Computed values

r2SCAN+rVV10 run on K2PtCl6-type N₂H₈ReBr₆ finished: V_zz at the N nucleus = 0.00 ×10²¹ V/m², V_zz at the H nucleus = 3.10 ×10²¹ V/m², asymmetry parameter of the electric field gradient at H = 0.00, magnitude of C_Q(H) = 0.214 MHz, highest ν_NQR(H) = 0.161 MHz, V_zz at the Br nucleus = 31.1 ×10²¹ V/m²
r2SCAN+rVV10 run on RbInGa2I8 (P-3) finished: V_zz at the Rb nucleus = 0.23 ×10²¹ V/m², asymmetry parameter of the electric field gradient at Rb = 0.00, magnitude of C_Q(Rb) = 0.734 MHz, highest ν_NQR(Rb) = 0.367 MHz, V_zz at the In nucleus = -2.00 ×10²¹ V/m², asymmetry parameter of the electric field gradient at In = 0.00
r2SCAN meta-GGA run on LaWB4 (Pbam) finished: V_zz at the La nucleus = -5.73 ×10²¹ V/m², asymmetry parameter of the electric field gradient at La = 0.54, magnitude of C_Q(La) = 28.5 MHz, highest ν_NQR(La) = 5.93 MHz, V_zz at the W nucleus = -6.04 ×10²¹ V/m², asymmetry parameter of the electric field gradient at W = 0.56
r2SCAN+rVV10 run on Bi₆Sc₅Ca (C2/m, #12) finished: V_zz at the Ca nucleus = -0.10 ×10²¹ V/m², asymmetry parameter of the electric field gradient at Ca = 0.70, magnitude of C_Q(Ca) = 0.100 MHz, highest ν_NQR(Ca) = 0.020 MHz
r2SCAN+rVV10 run on Ba2TmInSe5 (Cmc21) finished: V_zz at the In nucleus = 10.3 ×10²¹ V/m², asymmetry parameter of the electric field gradient at In = 0.85, magnitude of C_Q(In) = 192 MHz, highest ν_NQR(In) = 30.0 MHz
r2SCAN+rVV10 run on LiInP2Se6 (C2) finished: V_zz at the Li nucleus = -0.025 ×10²¹ V/m², asymmetry parameter of the electric field gradient at Li = 0.22, magnitude of C_Q(Li) = 0.024 MHz, highest ν_NQR(Li) = 0.012 MHz, V_zz at the In nucleus = -1.43 ×10²¹ V/m², asymmetry parameter of the electric field gradient at In = 0.05
r2SCAN meta-GGA run on CoY₂B₁₀ (Pbam, #55) finished: V_zz at the Y nucleus = 2.30 ×10²¹ V/m², asymmetry parameter of the electric field gradient at Y = 0.21, V_zz at the Co nucleus = 5.06 ×10²¹ V/m², asymmetry parameter of the electric field gradient at Co = 0.30, magnitude of C_Q(Co) = 51.4 MHz, highest ν_NQR(Co) = 10.9 MHz
r2SCAN+rVV10 run on C16H12ClFO3S (P-1) finished: V_zz at the S nucleus = 1.22 ×10²¹ V/m², asymmetry parameter of the electric field gradient at S = 0.28, magnitude of C_Q(S) = 2.05 MHz, highest ν_NQR(S) = 1.04 MHz, V_zz at the Cl nucleus = 34.9 ×10²¹ V/m², asymmetry parameter of the electric field gradient at Cl = 0.09
r2SCAN+rVV10 run on La3PtBi (Pnma) finished: V_zz at the Bi nucleus = 9.31 ×10²¹ V/m², asymmetry parameter of the electric field gradient at Bi = 0.26, magnitude of C_Q(Bi) = 95.0 MHz, highest ν_NQR(Bi) = 15.7 MHz
r2SCAN meta-GGA run on Sn₇Cu₂Ca₆ (C2/m, #12) finished: V_zz at the Cu nucleus = -2.93 ×10²¹ V/m², asymmetry parameter of the electric field gradient at Cu = 0.27, magnitude of C_Q(Cu) = 15.6 MHz, highest ν_NQR(Cu) = 7.87 MHz
r2SCAN+rVV10 run on C₁₂H₁₀CoN₄O₆V₂ (P1̄, #2) finished: V_zz at the Co nucleus = -13.3 ×10²¹ V/m², asymmetry parameter of the electric field gradient at Co = 0.79, magnitude of C_Q(Co) = 135 MHz, highest ν_NQR(Co) = 26.9 MHz
r2SCAN meta-GGA run on Sc8As3NS3 (R-3m) finished: V_zz at the As nucleus = -1.71 ×10²¹ V/m², asymmetry parameter of the electric field gradient at As = 0.77, magnitude of C_Q(As) = 12.8 MHz, highest ν_NQR(As) = 7.03 MHz, V_zz at the N nucleus = -0.29 ×10²¹ V/m², asymmetry parameter of the electric field gradient at N = 0.00
r2SCAN meta-GGA run on PdRuNb₂ (P4/mmm, #123) finished: V_zz at the Nb nucleus = 1.26 ×10²¹ V/m², asymmetry parameter of the electric field gradient at Nb = 0.69, magnitude of C_Q(Nb) = 9.71 MHz, highest ν_NQR(Nb) = 1.55 MHz, V_zz at the Ru nucleus = 2.18 ×10²¹ V/m², asymmetry parameter of the electric field gradient at Ru = 0.00
r2SCAN meta-GGA run on VTiS₃ (R3̄, #148) finished: V_zz at the Ti nucleus = -2.55 ×10²¹ V/m², asymmetry parameter of the electric field gradient at Ti = 0.00, magnitude of C_Q(Ti) = 15.2 MHz, highest ν_NQR(Ti) = 3.26 MHz, V_zz at the V nucleus = 0.52 ×10²¹ V/m², asymmetry parameter of the electric field gradient at V = 0.01
r2SCAN meta-GGA run on Np₂SrN₄ (Cmcm, #63) finished: V_zz at the Sr nucleus = 0.74 ×10²¹ V/m², asymmetry parameter of the electric field gradient at Sr = 0.71, magnitude of C_Q(Sr) = 5.43 MHz, highest ν_NQR(Sr) = 0.867 MHz
r2SCAN meta-GGA run on Rh₄RuCr₃ (I4/mmm, #139) finished: V_zz at the Ru nucleus = -1.41 ×10²¹ V/m², asymmetry parameter of the electric field gradient at Ru = 0.00, magnitude of C_Q(Ru) = 15.7 MHz, highest ν_NQR(Ru) = 4.71 MHz, V_zz at the Rh nucleus = -1.74 ×10²¹ V/m², asymmetry parameter of the electric field gradient at Rh = 0.56
r2SCAN+U run on CoZnBaF₆ (C2/c, #15) finished: V_zz at the Ba nucleus = -6.03 ×10²¹ V/m², asymmetry parameter of the electric field gradient at Ba = 0.03, magnitude of C_Q(Ba) = 34.4 MHz, highest ν_NQR(Ba) = 17.2 MHz, V_zz at the Zn nucleus = -0.35 ×10²¹ V/m², asymmetry parameter of the electric field gradient at Zn = 0.58
r2SCAN meta-GGA run on MnCaBa₂N₄ (Pbca, #61) finished: V_zz at the Ca nucleus = 2.89 ×10²¹ V/m², asymmetry parameter of the electric field gradient at Ca = 0.89, magnitude of C_Q(Ca) = 2.85 MHz, highest ν_NQR(Ca) = 0.560 MHz, V_zz at the Mn nucleus = -4.13 ×10²¹ V/m², asymmetry parameter of the electric field gradient at Mn = 0.83
r2SCAN meta-GGA run on NaNiIO6 (P312) finished: V_zz at the Na nucleus = -0.68 ×10²¹ V/m², asymmetry parameter of the electric field gradient at Na = 0.00, magnitude of C_Q(Na) = 1.70 MHz, highest ν_NQR(Na) = 0.849 MHz, V_zz at the Ni nucleus = 0.87 ×10²¹ V/m², asymmetry parameter of the electric field gradient at Ni = 0.00
r2SCAN meta-GGA run on Ir₂RhFe (P4/mmm, #123) finished: V_zz at the Fe nucleus = -1.78 ×10²¹ V/m², asymmetry parameter of the electric field gradient at Fe = 0.00, V_zz at the Rh nucleus = -1.28 ×10²¹ V/m², asymmetry parameter of the electric field gradient at Rh = 0.00
r2SCAN meta-GGA run on lanthanum oxide fluoride (Pnma, #62) finished: V_zz at the La nucleus = 10.1 ×10²¹ V/m², asymmetry parameter of the electric field gradient at La = 0.86, magnitude of C_Q(La) = 50.6 MHz, highest ν_NQR(La) = 9.97 MHz, V_zz at the O nucleus = -0.35 ×10²¹ V/m², asymmetry parameter of the electric field gradient at O = 0.54
r2SCAN meta-GGA run on Au3Sn5Sb (P2/m) finished: V_zz at the Sb nucleus = 7.25 ×10²¹ V/m², asymmetry parameter of the electric field gradient at Sb = 0.24, magnitude of C_Q(Sb) = 95.2 MHz, highest ν_NQR(Sb) = 28.2 MHz
r2SCAN+rVV10 run on Cs₅ClF₄ (C2/m, #12) finished: V_zz at the Cl nucleus = 0.72 ×10²¹ V/m², asymmetry parameter of the electric field gradient at Cl = 0.34, magnitude of C_Q(Cl) = 1.42 MHz, highest ν_NQR(Cl) = 0.726 MHz
r2SCAN+rVV10 run on VCo₂Te₆ (C2/m, #12) finished: V_zz at the Co nucleus = 1.55 ×10²¹ V/m², asymmetry parameter of the electric field gradient at Co = 0.39, magnitude of C_Q(Co) = 15.7 MHz, highest ν_NQR(Co) = 3.32 MHz, V_zz at the V nucleus = -2.97 ×10²¹ V/m², asymmetry parameter of the electric field gradient at V = 0.86